Formula  Case  Theory  Remark  Net s spin on the atom (in its PAW sphere) [electrons]  Net p spin on the atom (in its PAW sphere) [electrons]
underdense amorphous InGaZnO4 of density 4.75 g/cm³  O atom (neighbours Ga at 1.88 Å (which has 4 O), Ga at 1.90 Å (4 O), In at 2.07 Å (4 O); 2.77 Å from the defect) at an O vacancy (charge +1; the missing O was bonded to 3 In; nearest metals In at 2.0 Å, In at 2.2 Å, In at 2.3 Å, Ga at 3.3 Å and Ga at 3.7 Å)  r2SCAN  a learned potential made the glass; this form is never the stable one in HSE06  0.011  0.052